Calculated properties

TiMoC2 (space group R3m, #160); DFT-PBEsol; electronic DOS in a window of about ±0.2 eV centered on the Fermi energy 0.057 states/eV per atom